SrCa3Cu2O6 in Cm, monoclinic
functional: r2SCAN
root-mean-square displacement of Sr along one axis at 0 K: 0.037 Å
root-mean-square displacement of Ca along one axis at 0 K: 0.047 Å
root-mean-square displacement of Cu along one axis at 0 K: 0.038 Å
root-mean-square displacement of O along one axis at 0 K: 0.058 Å